Calculated properties

Task: estimate the PBE result for a 2D sheet of HfSeTe.
Answer: vacuum work function 4.72 eV